Computed values

formula  symmetry  functional  g(EF) [per eV per atom]
monoclinic Al9Rh3La2  No. 15  DFT-r2SCAN  0.39
hexagonal Cu3Y7  No. 186  DFT-r2SCAN  0.83
tetragonal Ga3Au4AgSr2  No. 115  DFT-r2SCAN  0.40
rhombohedral NbTa3Ca3N8  No. 166  DFT-r2SCAN  0.22
orthorhombic PdZr2N  No. 63  DFT-r2SCAN  0.83
tetragonal GaTiSc2C  No. 123  DFT-r2SCAN  0.45
monoclinic Sn2Ag2La  No. 12  DFT-r2SCAN  0.30
tetragonal Au2FeSc3  No. 123  DFT-r2SCAN  0.77